## amorphous In-Ga oxide (In:Ga = 3:1), O atom (neighbours In at 2.06 Å (which has 6 O), In at 2.11 Å (6 O), In at 2.20 Å (6 O), In at 2.27 Å (5 O)), defect-free, quenched sample 5, 1 eV broadening, energy scale calibrated to ZnO's measured peak
r2SCAN with half a core hole results
remark: such values missed their lab check; a learned potential made the glass
O K-edge absorption onset at a cross section of 0.25 Mb: 531.89 eV
intensity-weighted mean energy of the O K-edge absorption (528–548 eV): 538.55 eV
X-ray absorption peak energy Ep (O K edge, 1st of 3 peaks): 534.2 eV
O K-edge XAS peak position (peak 2 of 3): 537.5 eV
energy of the 3rd of 3 absorption maxima at the oxygen K edge: 542.1 eV